Simulation summary

formula; symmetry; system; theory; remark; result; experiment
BaO₉Sr₂Ta₃; Cmmm; on the lattice of BaSr2Ru3O9; DFT-PBE; -; electronic density of states near the Fermi level (within about 0.4 eV) 0.214 states/eV per atom; -
BaTiO2S; P4/mmm; on the lattice of PbTiO2S; DFT-r2SCAN; -; "mean NN distance 2.237 Å; average of the 4 shortest interatomic distances from the Ba site 2.791 Å"; -
CdSc₂Te₄; I-4; -4.5% uniaxial strain along [001]; DFT-PBE; -; CBM effective mass 0.55 m_0; -
BiHf₂KS₆; P4/mmm; -; DFT-PBE; -; calculated Eg 0.27 eV; -
BPO4; I222; +1.5% uniaxial strain along [100]; DFT (LDA); -; calculated lowest direct bandgap 5.958 eV; -
Cl₃Cr; -; atomically thin sheet; DFT (LDA); -; CBM depth below vacuum 4.97 eV; -
HfTiN2; P4/mmm; +2% biaxial strain in the (001) plane; PET-OMAD-S (machine-learned potential); -; "strain-induced change in total energy 16.34 meV per atom; average in-plane normal stress (+ tensile, − compressive) 11.77 GPa"; -
arsenolamprite (As); -; -; r2SCAN+rVV10; doubtful: it relaxed to a cell whose proportions differ from the given one's by over 8%; calculated Eg 0.02 eV; band gap 0.3 eV (black arsenic, direct, bulk)
Hf₂Se₁₀V₂Zr; R3m; -; DFT-PBE; -; net spin moment 0.25 μ_B/atom; -
ordered Ga₀.₅Al₀.₅P; P-4m2; -; CHGNet 0.3.0 (machine-learned potential); -; volume per atom 20.9 Å³ per atom; -
CrN₂Ta; Imm2; -; DFT-PBE; -; "electronic density of states near the Fermi level (within about 0.2 eV) 0.564 states/eV per atom; avg. Fermi velocity vF 2.607 10⁵ m/s"; -
ordered Ta₀.₅Nb₀.₅P; Imm2; -0.8% biaxial strain in the (001) plane; SevenNet-l3i5 (machine-learned potential); -; lowest q = 0 optical phonon frequency ν_opt (minus sign if imaginary) 129.7 cm⁻¹; -
ordered GaP₀.₆As₀.₄; Cm; -; DFT-PBEsol; -; average of the 4 shortest interatomic distances from the Ga site 2.393 Å; -
BGa₂N₄Sc; Pm; -; DFT-PBE; -; volume per atom 10.7 Å³ per atom; -
CaRuO2Se; P4/mmm; -; SevenNet-l3i5 (machine-learned potential); -; "C44 8.84 GPa; isotropic Poisson ratio (VRH) 0.355"; -
Ag₂GeS₄Zn; I-4; -; DFT (LDA); -; "a-axis length 5.561 Å; lattice constant c 10.42 Å; theoretical density 4.966 g/cm³; mean NN distance 2.299 Å; shortest Ag–neighbor distance in the first coordination shell 2.452 Å; longest Ag bond length in the first coordination shell 2.475 Å"; Ag2GeS4Zn (tetragonal): density 4.6799 g/cm³ (calculated from X-ray lattice parameters)